Simulation summary

[hybrid DFT (HSE06)] celestine (O4SSr) (#62): computed band-gap energy = 8.03 eV